We ran HSE06-D3(BJ)//r²SCAN+rVV10 on the reaction O-SiMe(NMe2)2* + NH3 → O-SiMe(NH2)(NMe2)* + HNMe2 (co-reactant's ligand exchange; following O-H* + SiMe(NMe2)3 → O-SiMe(NMe2)2* + HNMe2; the grafted Si is bonded to one O of the surface) on SiO2(101) (α-cristobalite, 4.9 single silanols/nm²) (1.63 nm² cell) (remark: not checked against measurements) and found that its reactant adsorption energy (negative if bound) is -0.67 eV, its reaction energy after byproduct desorption, relative to the separated reactants is 0.00 eV, its ΔE_rxn (separated reactants → separated products, best site found) is -0.09 eV, its energy of reaction with all products still adsorbed, relative to the isolated reactants is -0.40 eV and its ΔE for desorption of the volatile product is 0.39 eV.